Calculated properties

Compound	Case	Theory	Remark	Result
gas-phase reaction Al(N(CH3)2)(C2H5)2 → Al(C2H5)2 + N(CH3)2	-	r²SCAN+rVV10//PBE0-D3(BJ)	not checked against measurements	enthalpy of reaction at 298 K 366.1 kJ mol⁻¹
amorphous 2:1:2 indium-gallium-zinc oxide	O atom (neighbours Zn at 2.05 Å (which has 4 O), In at 2.16 Å (5 O), In at 2.28 Å (5 O), In at 2.38 Å (5 O); 2.35 Å from the defect) with the most spin in its sphere at interstitial H (charge 0; as H on metal; nearest metals Zn at 1.7 Å, In at 2.0 Å, Zn at 3.1 Å, In at 3.2 Å and Ga at 3.3 Å)	LAK on r²SCAN geometries	a learned potential made the glass; the structure isn't a minimum in HSE06; this form is never the stable one in HSE06	oxygen-17 isotropic hyperfine coupling (HFC) -41.0 MHz; smallest-magnitude principal component of the oxygen-17 hyperfine interaction -9.0 MHz; principal value of A(¹⁷O) with the second-largest magnitude -9.0 MHz; oxygen-17 principal hyperfine parameter A of largest magnitude -104 MHz
gas-phase ion-pair formation e⁻ + ReO3Me → ReO2Me⁺ + O⁻ + e⁻	-	PBE0-D3(BJ)//ωB97X-D3(BJ)	not checked against measurements	0 K thermochemical threshold energy 14.01 eV
gas-phase dissociation Ta(tBu)Cl4 → TaCl4 + tBu	-	PBE0-D3(BJ)//ωB97X-D3(BJ)	not checked against measurements	BDE at 0 K 1.80 eV
amorphous HfO₂ with 6.7 OH/nm²	reaction O-H* + Hf(NMe2)4 → O-Hf(NMe2)3* + HNMe2 (Hf(NMe2)4 = tetrakis(dimethylamido)hafnium) at a full inhibitor layer of 1,2,4-triazole (bound by triazole + OH* → C2H2N3* + H2O; 4.2 per nm²), less one molecule per cell,, 1.19 nm² cell, gas at 10 Pa	transition-state theory on HSE06-D3(BJ)//r²SCAN+rVV10	not checked against measurements; from a constrained structure, not a true saddle; one patch of a glass that a learned potential made; the top may be a constrained point on the way into the layer; with estimated vibrations	Arrhenius activation energy at 250 °C, relative to the adsorbed state 0.57 eV; log10 of the rate constant from the adsorbed state in s⁻¹ at 250 °C 7.6; log10 of the back-reaction rate constant in s⁻¹ at 250 °C 3.5; log10 of the fraction of impinging molecules that react at 250 °C -7.4
OAc⁻ formation via the gas-phase ion-pair process Ga(OAc) + e → OAc⁻ + Ga⁺ + e	-	ωB97M-V//ωB97X-D3(BJ)	not checked against measurements	0 K thermochemical threshold energy 7.44 eV
unsupported (11-20) slab of corundum-type α-Al₂O₃ (space group R-3c) containing 4 cation layers	indexed on a 4.8 × 4.8 × 13.0 Å cell, bare	r²SCAN+rVV10	this method missed its lab check	interlayer relaxation between cation layers 1 and 2 relative to the bulk (numbered from the surface, averaged over both faces) -0.7 %; interlayer relaxation between cation layers 2 and 3 relative to the bulk (numbered from the surface, averaged over both faces) 0.6 %
2×1-reconstructed Si(100) slab with both atoms of every dimer singly H-terminated	C atom (in C3H7Cl2Si; bonded to 3 H and C) of the adsorbed product of the step Si-H* + Si(nPr)Cl3 → Si-Si(nPr)Cl2* + HCl, coverage 0.85 per nm²	HSE06 ΔSCF on r²SCAN+rVV10 geometries	not checked against measurements; the product may have lower forms	core-level C 1s binding-energy shift (relative to C bonded to 3 H and C in gaseous Si(nPr)Cl3) -1.46 eV